Simulation summary

1. monoclinic Pd4Au3Al (space group C2/m, no. 12): r2SCAN bulk modulus B 166 GPa
2. tetragonal La2IrPd3Ge4 (space group P4mm, no. 99): r2SCAN bulk modulus B 127 GPa
3. tetragonal SrRhSn4 (space group I4/mcm, no. 140): r2SCAN+rVV10 bulk modulus B 56 GPa
4. monoclinic tantalum dioxide (TaO2) (space group P2_1/c, no. 14): r2SCAN bulk modulus B 254 GPa
5. hexagonal Hf3Ru3GeSb2 (space group P-62m, no. 189): r2SCAN bulk modulus B 184 GPa
6. tetragonal Y6In3O2 (space group I4/mmm, no. 139): r2SCAN+rVV10 bulk modulus B 72 GPa
7. orthorhombic Ba2DyCu2CoO7 (space group Pmmm, no. 47): r2SCAN bulk modulus B 118 GPa
8. monoclinic Mn3Ga2O8 (space group C2/m, no. 12): r2SCAN+U+rVV10 bulk modulus B 129 GPa
9. rhombohedral Ta2W5 (space group R-3m, no. 166): r2SCAN bulk modulus B 285 GPa
10. Ti10CuSn6 (space group P-31m): r2SCAN bulk modulus B 112 GPa
11. monoclinic Sr2Cu(PO4)2 (space group C2/m, no. 12): r2SCAN bulk modulus B 74 GPa
12. triclinic LaBi3Ni4O12 (space group P1, no. 1): r2SCAN+U+rVV10 bulk modulus B 146 GPa
13. ScGeO (space group P4/nmm): r2SCAN+rVV10 bulk modulus B 111 GPa
14. Ca2Ir2O7 (space group Fd-3m): r2SCAN+rVV10 bulk modulus B 179 GPa
15. Cr7Tc (space group R-3m): r2SCAN bulk modulus B 137 GPa
16. cubic CaRh (space group Pm-3m, no. 221): r2SCAN bulk modulus B 77 GPa
17. hexagonal Ti2PdN (space group P6_3/mmc, no. 194): r2SCAN bulk modulus B 200 GPa
18. Zr3Si2 (space group P4/mbm): r2SCAN bulk modulus B 137 GPa
19. tetragonal SrCu4Al2 (space group I4/mcm, no. 140): r2SCAN bulk modulus B 93 GPa
20. cubic ScCu3 (space group Pm-3m, no. 221): r2SCAN bulk modulus B 113 GPa
21. Ag13In2 (space group P-1): r2SCAN bulk modulus B 97 GPa
22. Hf6CoAl2 (space group P-62m): r2SCAN bulk modulus B 124 GPa
23. tetragonal La2NiBi4 (space group P-4m2, no. 115): r2SCAN bulk modulus B 60 GPa
24. monoclinic Ba8Co7O21 (space group Cc, no. 9): r2SCAN+U bulk modulus B 97 GPa
25. layered perovskite BaLa2In2O7: r2SCAN bulk modulus B 135 GPa
26. Ca2CdSb2 (space group Pnma): r2SCAN bulk modulus B 32 GPa
27. Sc2S (space group P4/nmm): PBEsol bulk modulus B 77 GPa
28. cubic HfTaV4 (space group F-43m, no. 216): r2SCAN bulk modulus B 150 GPa
29. ScV6Ge6 (space group P6/mmm): r2SCAN bulk modulus B 154 GPa
30. trigonal CuZn18W17N36 (space group P3m1, no. 156): r2SCAN bulk modulus B 273 GPa
31. Co4GaGe3 (space group R3): r2SCAN bulk modulus B 172 GPa
32. orthorhombic MnV2O5 (space group Cmcm, no. 63): r2SCAN+rVV10 bulk modulus B 111 GPa